Simulation summary

Compound, Space group, Functional, Mean atomic volume [Å3/atom]
Hg5Se3Te2, "Imm2, #44", Stillinger-Weber (force field), 30.3
Sb2Te5, "C2/m, #12", r²SCAN+D3(BJ), 39.0
Y2Fe2In, "P2/m, #10", PET-OMat-S (machine-learned potential), 21.0
MnCu3Al6, "P3m1, #156", DFT (PBEsol), 14.5